Crystal & Space group & Functional & Compression modulus [GPa] \\
\hline
GeB4O7 & P-1, triclinic & r2SCAN & 18 \\
CdZn7P16 & C2 & r²SCAN+rVV10 & 78 \\
potassium metaarsenate & P-1, triclinic & r2SCAN & 22 \\
L12 LaPb3 & - & r2SCAN & 52 \\